MACE-MPA-0 (machine-learned potential) gives tetragonal Al1 Ga1 Ni2 Sr1 in I-4m2, #119 a mean atomic volume of 18.2 Å^3/atom.
DFT-r2SCAN predicts that orthorhombic C2 Si1 Ti1 in Pmm2, #25 has a formation enthalpy of 0.27 eV per atom.